Simulation summary

With HSE06@PBE, we obtain for a sheet of LaYGeI2 (+1.5% biaxial strain in its plane) (remark: doubtful) an E_vac − E_VBM of 5.0 eV.
Calculations on Pd₅B [I4/mmm, No. 139] (uniaxially strained by -1.2% along [110]) with DFT (PBE) yield a DOS near EF (about ±0.2 eV) of 0.733 states/eV per atom, a strain energy Es of 1.195 meV atom⁻¹ and a uniaxial normal stress (compression negative) of -2.034 GPa.